Computed values

| compound | space group | case | functional | remark | calculated band gap [eV] | measured |
|---|---|---|---|---|---|---|
| HgHf2Ti | P4/mmm | - | WC | - | 0.00 | - |
| ZrAuRh | I4mm, no. 107 | - | DFT-LDA | - | 0.00 | - |
| Al5N2P2As | R3m, no. 160 | -3% strain along the [1-100] axis, no transverse cell relaxation | HSE06 hybrid DFT | - | 0.00 | - |
| Ga2PBi | I-42d | - | HSEsol | - | 0.60 | - |
| magnesium telluride (MgTe) | Pmmn, no. 59 | - | HSE06 hybrid DFT | - | 3.20 | MgTe (phase not stated): band gap = 3.49 eV |
| Sn3PtS4Se2Te2 | Cm | - | rVV10 | - | 0.28 | - |
| barium oxide (BaO) | P6_3/m, no. 176 | - | HSE06 hybrid DFT | - | 2.48 | BaO (Fm-3m): band gap = 4.2 eV (single crystal) |
| Zn2Si | Fm-3m | +1% biaxial strain in the (001) plane | r2SCAN+D4 | - | 0.00 | - |
| bismuth oxysulfide (Bi2O2S) | Pnnm, no. 58 | at a pressure of 8 GPa | r2SCAN meta-GGA | - | 1.17 | - |
| Ga2AlP2As | P3m1 | +3.6% biaxial strain in the (0001) plane, other dimensions held | DFT (PBEsol) | - | 0.78 | - |
| Ti6Mn3TlSn2 | Cmmm, no. 65 | - | r2SCAN meta-GGA | - | 0.00 | - |
| Zn3Hg3Se5Te | P3m1 | - | r2SCAN0 | - | 0.59 | - |
| Pd2AgZn | Fm-3m | at 8 GPa | HISS | - | 0.00 | - |
| vanadium pentafluoride (VF5) | P4/n, no. 85 | at a pressure of 6 GPa | GW (G0W0 from PBEsol) | - | 6.94 | - |
| Ti3GeO8 | C2/m | - | HSE06 hybrid DFT | - | 3.01 | - |
| tetragonal strontium hafnate | - | - | HSE06 hybrid DFT | - | 5.65 | SrHfO3 (cubic perovskite, Pm-3m): band gap = 6.1 eV |
| GaAl3AsBi3 | P3m1, no. 156 | same cell size and shape as GaAl3AsSb3 | HISS+SOC | doubtful | 0.37 | - |
| VNiIrPt | Pmmm, no. 47 | - | PBEsol+DMFT | - | 0.00 | - |
| BaCuNiGa | R3m, no. 160 | - | DFT (PBEsol) | - | 0.00 | - |
| AgBTe2 | I-42d | - | DFT (PBEsol) | - | 1.14 | - |
| ordered In0.5Sc0.5N | I-42d, no. 122 | - | r2SCAN meta-GGA | - | 2.24 | - |
| Cu2ZnSiS4 | Pc | -1.5% biaxial strain in the (001) plane | DFT (PBEsol) | - | 1.71 | unstrained Cu2ZnSiS4 (α, orthorhombic): band gap = 3.25 eV |
| RbKBr2F2 | Cmcm, no. 63 | ε_biax = +3% in the (100) plane, all other strains zero | HSE06 hybrid DFT | - | 3.24 | - |
| CsK2AgO2 | I4/mmm, no. 139 | - | HSE06 hybrid DFT | - | 2.77 | - |